formula & space group & system & functional & remark & result \\
\hline
Si(100)-(2×1):F with one F on each dimer atom & - & etch step (*Si)2(*SiF)Si• + COF2(g) → (*Si)2(*SiF)SiF + COF(g) (the dangling bond taking F from COF2), in-plane supercell area: 1.18 nm2 & r2SCAN+rVV10 & not checked against measurements & energy of adsorption before the reaction step (negative if bound) -0.43 eV; net reaction energy including product desorption, relative to the separated reactants -0.41 eV; reaction energy before product desorption, relative to the separated reactants -0.79 eV; desorption energy (E$_{des}$) of the gas-phase product 0.37 eV \\
the reaction CH3CC* → CH2CC* + H* on Mo(111) & - & - & optB88-vdW//rev-vdW-DF2 & not checked against measurements & reaction energy E$_{rxn}$, non-interacting separate adsorbates -0.37 eV \\
InP & F-43m & Bi on P's site at the intrinsic stacking fault on (111), charge 0 & r2SCAN (VASP) & not checked against measurements & E$_{seg}$ at the site nearest the fault plane, negative for binding -0.007 eV; E$_{seg}$ at the most stable site near the fault, negative for binding -0.008 eV; change in the fault energy per 1% of sites (of the P sites, estimated for a dilute random solution) 0.3 mJ/m² \\
peroxide center from intrinsic hole trapping (q = +2) in amorphous indium-gallium-zinc oxide with a metal atom ratio of 3:1:1 & - & located within a few Å of an O atom contributing to the VBM, whose bonds were originally 1.88 and 1.97 Å to Zn and 2.09 Å to In & r2SCAN meta-GGA & a learned potential made the glass; not checked against measurements, and a related check on crystals missed; one site in one model; the holes would rather be in the valence band & (2+/0) charge transition level below the CBM 1.42 eV; (2+/0) charge transition level above the VBM -0.19 eV \\
indium gallium oxide (amorphous, 2 In per 1 Ga) & - & In atom (bonded to 5 O; to 6 O without the defect; 3.60 Å from the defect) at an O vacancy (charge +2; the missing O was bonded to 1 In and 2 Ga; nearest metals Ga at 2.1 Å, In at 2.4 Å, Ga at 2.6 Å, In at 3.3 Å and In at 3.3 Å) & r2SCAN meta-GGA & such values missed their lab check, which had only other elements; a learned potential made the glass & nuclear quadrupole interaction constant C_Q(¹¹⁵In) -357 MHz; EFG tensor asymmetry 0.57 \\
HfOF$_{2}$ in the amorphous phase & - & top Hf atom (originally bonded to 6 F) carrying 4 Cl (the surface has 4 F fewer), in-plane supercell area: 1.39 nm2 & r2SCAN+rVV10 & a state may be metastable; one site of one small amorphous model & net Bader charge on the Hf atom 2.58 e; net Bader charge of all ligands -2.50 e; outward relaxation of the Hf atom 0.19 Å; minimum Hf-surface bond length 1.99 Å; CN of Hf to the surface (remaining bonds, excluding ligands) 2 \\
an adatom of H on free-standing monolayer 2H-MoTe2 & - & - & dielectric-dependent range-separated hybrid r2SCAN & - & stable charge state at midgap Fermi level 1 e; highest accessible stable charge state q 1 e; most negative stable charge state -1 e \\
short-circuited ZrN(111)/Al$_{0.75}$Sc$_{0.25}$N(0001)/ZrN(111) capacitor with a wurtzite film and N-terminated electrodes & - & 8 cation planes thick, ordered alloy with zigzag chains of the rarer cation, rock-salt ZrN strained to fit the film, single domain, planes counted from the interface that the polarization points away from & r2SCAN+rVV10 & not checked against measurements; an electrode reconstructed; an interface reacted & DOS at the Fermi level in cation layer 1 0.00091 per eV per cation; DOS at the Fermi level in cation layer 2 4e-05 per eV per cation; DOS at the Fermi level in cation layer 3 1.3e-05 per eV per cation; DOS at the Fermi level in cation layer 4 3e-06 per eV per cation; DOS at the Fermi level in cation layer 5 5.7e-06 per eV per cation; DOS at the Fermi level in cation layer 6 7.3e-05 per eV per cation \\